PBEsol ΔSCF on r2SCAN+rVV10 geometries predicts that a surface Zr atom (bonded to 6 O; 1.2 Å below the adsorbate-free surface's top heavy atom) beside the adsorbed product of the step O-H* + (O)2Zr(C5H5)(NMe2)* → (O)3Zr(C5H5)* + HNMe2 (earlier: ZrCp(NMe2)3 binds at O-H and loses NMe2 as HNMe2, then the grafted group loses NMe2 as HNMe2 to another O-H) on OH-terminated m-ZrO2(-111) (4.5 bridging OH nm⁻²) (surface coverage 0.75 nm⁻²) (remark: its lab check passed, but had no case like this; its calibration, in a metal, may not carry over; the product may have lower forms; less sure for a transition metal in a compound) has a binding energy E_b of the zirconium 3d5/2 level with respect to the vacuum level of the surface without adsorbates (calibrated to one measured line) of 186.30 eV.